DFT results

Q: What does HSE give for AlGaS2Se (Cc) (remark: doubtful: it includes the strain energy of another functional's geometry)?
A: The energy of mixing from Ga2S2Se and Al2S2Se in the I41md structure is 1.510 meV/atom.